Formula	Method	Remark	Activation barrier relative to the adsorbed reactant [eV]	Energy of the activated complex relative to the reactant in the gas phase [eV]
the reaction BH2F* → BHF* + H* on Mo(110)	RPBE//rev-vdW-DF2	the top lies below the separated reactants or products	-0.05	-1.53